First-principles data

Within HSE06, Cu on Hf's site in HfSiO4 (I41/amd) (net spin 3 μB at charge 0 and 2 μB at charge -1) (remark: the same atoms are lower as another defect; the spin is unsure; from an extrapolated curve; such barriers missed their lab check, and real ones can be far lower) is found to have a classical capture barrier from the configuration-coordinate curves (hole capture at charge -1) of 0.00 eV.
Within HSE06, the vacancy-N pair ($\mathrm{V_{Ga}}$–$\mathrm{N_{O}}$) in beta-Ga$_{2}$O$_{3}$ (C2/m) (Ga site: 4-fold O coordination, mean distance 1.84 Å, O site: 3-fold Ga coordination, mean distance 1.87 Å, net moment 0 μB (q = -2) and 1 μB (q = -3)) (remark: one charge is never the lowest (negative U); a lower electronic state was found; the pair isn't bound at some charges; one vibration describes it poorly; from an extrapolated curve; such barriers missed their lab check, and real ones can be far lower) is found to have a classical capture barrier from the configuration-coordinate curves (electron capture at charge -2) of 0.60 eV and a Marcus capture barrier (electron capture at charge -2) of 0.27 eV.
A substitutional Ni impurity at the Y site ($\mathrm{Ni_{Y}}$) in bixbyite Y$_{2}$O$_{3}$ (Y site with 6 O ligands, mean bond length 2.28 Å, net spin moment 1 μB when the charge is 0 and 2 μB when it is -1) was studied in DD-r2SCAN (remark: the carrier changes its orbital on the way; such barriers missed their lab check, and real ones can be far lower), where its classical capture barrier from the configuration-coordinate curves (electron capture at charge 0) equals 2.05 eV.
A native As interstitial ($\mathrm{As_{i}}$) in GaAs (spin-polarized, total moment 1 μB at charge state 0 and 0 μB at charge state -1, not the lowest-energy structure but a metastable one at charge state 0) was studied in HISS (remark: from an extrapolated curve; such barriers missed their lab check, and real ones can be far lower), where its classical capture barrier from the configuration-coordinate curves (hole capture at charge -1) equals 1.28 eV.
The N-As pair ($\mathrm{N_{i}}$–$\mathrm{As_{N}}$) in GaN (spin state with total moment 1 μB for defect charge 0 and 0 μB for defect charge -1) was studied in HSE06 (remark: the pair isn't bound at some charges; such barriers missed their lab check, and real ones can be far lower), where its classical capture barrier from the configuration-coordinate curves (electron capture at charge 0) equals 0.00 eV, its Marcus capture barrier (electron capture at charge 0) equals 0.01 eV and its Marcus capture barrier (hole capture at charge -1) equals 2.24 eV.
Within r2SCAN, the O-H pair ($\mathrm{O_{i}}$–$\mathrm{H_{i}}$) in monoclinic HfO$_{2}$ (P2$_{1}$/c) (spin-polarized, total moment 1 μB at charge state -2 and 0 μB at charge state -3, not the lowest-energy structure but a metastable one at charge state -2) (remark: one charge is never the lowest (negative U); the pair isn't bound at some charges; from an extrapolated curve; such barriers missed their lab check, and real ones can be far lower) is found to have a classical capture barrier from the configuration-coordinate curves (electron capture at charge -2) of 0.04 eV.
Y on Al's site next to a vacancy of O in alpha-Al2O3 (R-3c) (net spin 1 μB at charge -1 and 0 μB at charge -2) was studied in HISS (remark: the spin is unsure; a lower electronic state was found; such barriers missed their lab check, and real ones can be far lower), where its classical capture barrier from the configuration-coordinate curves (electron capture at charge -1) equals 0.04 eV and its Marcus capture barrier (electron capture at charge -1) equals 0.04 eV.
The O-P pair ($\mathrm{O_{i}}$–$\mathrm{P_{Si}}$) in alpha-quartz SiO$_{2}$ (P3$_{2}$21) (spin-polarized, total moment 0 μB at charge state +1 and 1 μB at charge state 0, not the lowest-energy structure but a metastable one at charge state 0) was studied in HSE06 (remark: a lower electronic state was found; one vibration describes it poorly; such barriers missed their lab check, and real ones can be far lower), where its classical capture barrier from the configuration-coordinate curves (hole capture at charge 0) equals 0.17 eV.